InNi₂Sc₂ (space group Cmmm)
functional: DFT (r2SCAN)
formation energy: -0.5 eV atom⁻¹

ZnCu₂SiS₄ (space group P4̄2₁m)
functional: DFT (r2SCAN)
formation energy: -0.7 eV atom⁻¹

HgBeGe₂As₄ (space group I4̄)
functional: r2SCAN+rVV10
formation energy: -0.1 eV atom⁻¹

BiAl₇Ga₇As₁₃ (space group R3)
functional: r2SCANh
formation energy: -0.5 eV atom⁻¹

Zr₂₉Si₈C₈N₃₀ (space group P3̄m1)
functional: DFT (r2SCAN)
formation energy: -1.6 eV atom⁻¹

zinc-blende HgSe
functional: r2SCAN+rVV10
formation energy: -0.2 eV atom⁻¹
expt.: formation enthalpy = -43.3 kJ/mol

Zr₂Hf₂RbN₅ (space group R3̄m)
functional: DFT (r2SCAN)
formation energy: -1.7 eV atom⁻¹

HgSrTe₂ (space group I4/mcm)
functional: r2SCAN+rVV10
formation energy: -1.0 eV atom⁻¹

GaCsPo₂ (space group I4/mcm)
functional: DFT (r2SCAN)
formation energy: -0.7 eV atom⁻¹

LiNa₇ (space group P4/mmm)
functional: DFT (r2SCAN)
formation energy: 0.0 eV atom⁻¹

Li₃Cs₄SiSbAs₂Te (space group P2/m), NSP calculation
functional: r2SCAN+rVV10
formation energy: -0.7 eV atom⁻¹

Pd₈NaCs₁₅I₁₆Cl₃₂ (space group Cm)
functional: HSEsol
formation energy: -1.2 eV atom⁻¹

ReVCo₂Cs₄N₇ (space group P1̄)
functional: DFT (r2SCAN)
formation energy: -0.4 eV atom⁻¹

CoSc₂Ge₆ (space group C2/m)
functional: DFT (r2SCAN)
formation energy: -0.4 eV atom⁻¹

Th₇BiYBa₂₃S₅₆ (space group Amm2)
functional: r2SCAN+rVV10
formation energy: -2.0 eV atom⁻¹

Y₂CClF (space group P3m1)
functional: r2SCAN+rVV10
formation energy: -2.3 eV atom⁻¹

SnGeSi₂H₄ (space group Pm)
functional: DFT (r2SCAN)
formation energy: 0.1 eV atom⁻¹

Bi₂C₃N₆ (space group R3̄c)
functional: DFT (r2SCAN)
formation energy: 0.2 eV atom⁻¹

Ta₅Na₂N₈ (space group P2/m)
functional: DFT (r2SCAN)
formation energy: -1.1 eV atom⁻¹

TaPd24Cu2Zn10Al11 (space group P-3m1)
functional: DFT (r2SCAN)
formation energy: -0.7 eV atom⁻¹

Mn8WSi15O40 (space group P-1)
functional: r2SCAN+U
formation energy: -2.7 eV atom⁻¹

AlTa₃C (space group Cmcm)
functional: DFT (r2SCAN)
formation energy: -0.5 eV atom⁻¹

SnLa₂BaOSe (space group P4/nmm)
functional: r2SCAN+rVV10
formation energy: -2.2 eV atom⁻¹

Y₂LiSbO₆ (space group R3)
functional: DFT (r2SCAN)
formation energy: -2.8 eV atom⁻¹